Computed values

- hafnium(II) oxide (space group #189), uniaxial strain ε = -3% along [11-20]: r2SCAN mean atomic volume 12.2 Å3/atom
- InMg2SbO6 (space group #146): sX-LDA calculated band-gap energy 3.86 eV
- CaMgTl2Al (space group I-4m2): WC near-Fermi-level density of states (DOS, window half-width ≈ 0.2 eV) 0.265 states/eV per atom
- L12 Pd3Ti, (111)-plane biaxial strain: -2.4%: r2SCAN lowest zone-centre optic mode frequency (negative when imaginary) 136.3 cm-1
- CuZn3Hg2Mg2S8 (space group #6): PBEsol+D3(BJ) calculated band-gap energy 0.00 eV
- CS14 (space group #166): M06-2X calculated direct band gap 6.117 eV
- Co7RuTa4 (space group #10), (001) plane strained biaxially by +2.4%, remaining dimensions unchanged: GAM near-Fermi-level density of states (DOS, window half-width ≈ 0.4 eV) 1.452 states/eV per atom, spin polarization around the Fermi energy -23.68 %, highest spin magnetic moment among all atomic sites 1.500 μB
- AgMn4C2As (space group #187): vdW-DF-cx mean atomic volume 11.4 Å3/atom
- TiNb2Mo3 (space group Cmmm), +1.5% biaxial strain in the (010) plane, other dimensions held: PET-MAD-S 1.6 (machine-learned potential) total energy per atom referenced to zero strain 7.576 meV/atom, average of the two in-plane principal stresses (tension taken as positive) 4.785 GPa
- NiPtRu4 (space group #8), 50% unlike-species pairs, Cm ordering: PBEsol formation energy 0.08 eV/atom
- Ge2SiN4 (space group #122), +2% strain along the [001] axis, no transverse cell relaxation: HSE06 average nearest-neighbour interatomic distance 1.778 Å, smallest first-neighbour distance of germanium 1.850 Å, d_max from Ge to its first coordination shell 1.855 Å
- SnHf4S9Se (space group #156), at 8 gigapascals: TASK harmonic average of the effective mass of holes over crystal directions 0.395 m_0